- beta-Ga2O3 in C2/m, vacancy of O next to a vacancy of O, on the O site with 3 Ga neighbours at a mean 1.91 Å and the O site with 3 Ga neighbours at a mean 1.87 Å, net spin 0 μB at charge +2 and 1 μB at charge +1: r²SCAN (remark: one charge is never the lowest (negative U); such energies were too low in their lab check) E_abs for electron photoemission to the conduction band from q = +1 (vertical) 1.76 eV
- baddeleyite-type hafnium oxide, selenium atom occupying an oxygen lattice site, O site surrounded by 4 Hf atoms averaging 2.20 Å away, m_tot(q = +5) = 1 μB, m_tot(q = +4) = 0 μB: DD-r2SCAN (remark: it has rearranged away from the named sites; one charge is never the lowest (negative U); an unsure charge correction; the host also self-traps holes; such values missed their lab check) E_opt (vertical), hole photoionization to the valence band from charge +5 1.42 eV